Calculated properties

3C-silicon carbide | r2SCAN | relative total energy (R3m phase taken as zero): 0.13 meV per atom
tetragonal perovskite barium titanate | rigid-ion Morse (force field) | relative total energy (R3m phase taken as zero): 0.00 meV per atom
NiAs-type nickel selenide | LDA (remark: doubtful: it includes the strain energy of another functional's geometry) | relative total energy (R3m phase taken as zero): 49.05 meV per atom
germanium selenide (P6$_3$mc, no. 186) | PBE | relative total energy (R3m phase taken as zero): 112.6 meV per atom
wurtzite SiGe (P63mc) | PBEsol (remark: doubtful: it includes the strain energy of another functional's geometry) | relative total energy (R3m phase taken as zero): 11.45 meV per atom
GeSb2S4 (R-3m) | PET-OMat-S (machine-learned potential) (remark: doubtful: it includes the strain energy of another functional's geometry) | relative total energy (R3m phase taken as zero): 174.9 meV per atom
2H-CdI2 (P-3m1) | PBE+D3 | relative total energy (R3m phase taken as zero): -1.86 meV per atom
sphalerite (zinc sulfide) | Stillinger-Weber (force field) | relative total energy (R3m phase taken as zero): -0.01 meV per atom
MgZnO2 (P3m1) | rigid-ion Morse (force field) | relative total energy (R3m phase taken as zero): -22.06 meV per atom
strontium titanate (P4mm, no. 99) | TPSS (remark: doubtful: it includes the strain energy of another functional's geometry) | relative total energy (R3m phase taken as zero): 0.19 meV per atom
CdZnO2 (R-3m) | LDA (remark: doubtful: it includes the strain energy of another functional's geometry) | relative total energy (R3m phase taken as zero): -3.92 meV per atom
MgCdTe$_2$ (P$\bar{4}$m2, no. 115) | WC (remark: doubtful: it includes the strain energy of another functional's geometry) | relative total energy (R3m phase taken as zero): 1.35 meV per atom
indium monotelluride (P6$_3$/mmc, no. 194) | RPBE (remark: doubtful: it includes the strain energy of another functional's geometry) | relative total energy (R3m phase taken as zero): 81.06 meV per atom
CdZnS$_2$ (P$\bar{4}$m2, no. 115) | PBEsol | relative total energy (R3m phase taken as zero): -15.23 meV per atom
lead titanate (Amm2, no. 38) | r2SCAN (remark: doubtful: it includes the strain energy of another functional's geometry) | relative total energy (R3m phase taken as zero): -0.55 meV per atom
NaVS$_2$ (P$\bar{3}$m1, no. 164) | r2SCAN (remark: doubtful: it includes the strain energy of another functional's geometry) | relative total energy (R3m phase taken as zero): -8.25 meV per atom
potassium niobate (R$\bar{3}$, no. 148) | PBEsol | relative total energy (R3m phase taken as zero): 23.26 meV per atom
boron nitride (P$\bar{6}$m2, no. 187) | r2SCAN (remark: doubtful: it includes the strain energy of another functional's geometry) | relative total energy (R3m phase taken as zero): -0.15 meV per atom
InGaO2 (Pna21) | MACE-MPA-0 (machine-learned potential) (remark: doubtful: it includes the strain energy of another functional's geometry) | relative total energy (R3m phase taken as zero): -43.36 meV per atom
BiAs (P63mc) | PET-MAD-S 1.6 (machine-learned potential) | relative total energy (R3m phase taken as zero): 212.6 meV per atom
CaTi2O4-type magnesium aluminate | MACE-MPA-0 (machine-learned potential) | relative total energy (R3m phase taken as zero): 60.15 meV per atom
SiSn (P63mc), started as P63mc (form 2) | PBEsol | relative total energy (R3m phase taken as zero): 2.14 meV per atom
2H-CuAlO2 (P63/mmc) | PBE+U+D3(BJ) (remark: doubtful: it includes the strain energy of another functional's geometry) | relative total energy (R3m phase taken as zero): -423.0 meV per atom
LiAgO (I4/mmm, no. 139), initial space group I4/mmm | r2SCAN | relative total energy (R3m phase taken as zero): -232.0 meV per atom